{"formula": "trigonal intermetallic Pt2In3", "sg": "P-3m1, #164", "xc": "PBEsol with spin–orbit coupling", "highest phonon energy ħω_max [meV]": 24}
{"formula": "tetragonal Sc5Sb4Te", "sg": "I4/m, #87", "xc": "PBEsol with spin–orbit coupling", "highest phonon energy ħω_max [meV]": 29}
{"formula": "orthorhombic intermetallic SrMg2Ag", "sg": "Cmcm, #63", "xc": "r2SCAN", "highest phonon energy ħω_max [meV]": 27}
{"formula": "alpha-lithium oxide", "case": "mobile electrons", "xc": "PBEsol on HSE06 bands", "highest phonon energy ħω_max [meV]": 91}